Computed values

According to r2SCAN, As12 Fe4 Th1 (Im-3, no. 204) has an avg. Bader charge (Th) of 1.92 e, an avg. Bader charge (Fe) of 0.21 e and an avg. Bader charge (As) of -0.23 e.

According to r2SCAN+U, At1 Mg1 Na1 Ni1 O6 (P312, no. 149) has a volume of 14.1 A^3/atom.